DFT results

With r2SCAN+rVV10, we obtain for rhombohedral MoGa3Al (R-3m, #166) a bulk modulus of 100 GPa.

With r2SCAN+rVV10, we obtain for trigonal Cs5LiY6Se12 (P321, #150) a volume of 31.6 Å³/atom.

Calculations on triclinic LaBi15W8O48 (P1, #1) with r2SCAN+rVV10 yield a ρ_calc of 9.48 g/cc, an E_hull (compound itself excluded from the hull) of 2 meV per atom and an E_coh per atom of 5.41 eV per atom.

Calculations on tetragonal Ba2PdAl2Si3S12 (I4/mcm, #140) with r2SCAN yield a ρ_calc of 2.81 g/cc, an E_hull (compound itself excluded from the hull) of 46 meV per atom and an E_coh per atom of 4.48 eV per atom.

Calculations on beryllium on the aluminum site (Be_Al) in tetragonal ZnAl6As4Se4 (I-42m, #121) with r2SCAN+rVV10, against HSE06's band edges yield an E_A − E_V of the dopant of 0.42 eV and a deepest defect level measured from the nearest band edge of 0.42 eV.

Calculations on Ti4Ge2C3 (P-3m1) with r2SCAN yield a ρ_calc of 5.52 g/cc, an E_hull (compound itself excluded from the hull) of 93 meV per atom, an E_coh per atom of 6.24 eV per atom and a N(E_F) of 0.26 per eV per atom.

With r2SCAN+U+rVV10, we obtain for rhombohedral W3Mo2O15 (R3c, #161) a ρ_calc of 6.37 g/cc and an E_hull (compound itself excluded from the hull) of 20 meV per atom.

Calculations on tetragonal Ti6RhGa (P4/mmm, #123) with r2SCAN yield a magnetization M of 0.00 μB per atom.